[r2SCAN] orthorhombic MgPd5 (Cmmm), +2.4% biaxial strain in the (001) plane: volume per atom = 15.2 Å³/atom
[MACE-MPA-0 (machine-learned potential)] tetragonal ordered Zn0.5Cd0.5O (P4/mmm), +1.2% uniaxial strain along [001]: volume per atom = 12.1 Å³/atom
[HSE06] monoclinic Cu2ZnSiS2Te2 (C2): volume per atom = 22.2 Å³/atom
[PET-OMat-S (machine-learned potential)] monoclinic ordered Ba2PI0.5Br0.5 (P2/m): volume per atom = 40.0 Å³/atom
[PET-OMAD-S (machine-learned potential)] rhombohedral ordered Cd0.4Hg0.4Zn0.2S (R3m), +0.75% biaxial strain in the (0001) plane: volume per atom = 24.0 Å³/atom
[HSE06] rhombohedral ZnSnSSe (R-3m): volume per atom = 21.6 Å³/atom
[rVV10] rhombohedral ordered SnGe0.5Si0.5O3 (R3): volume per atom = 14.6 Å³/atom
[r2SCAN+SOC] tetragonal ZrSc7Sb4 (I-42m): volume per atom = 23.2 Å³/atom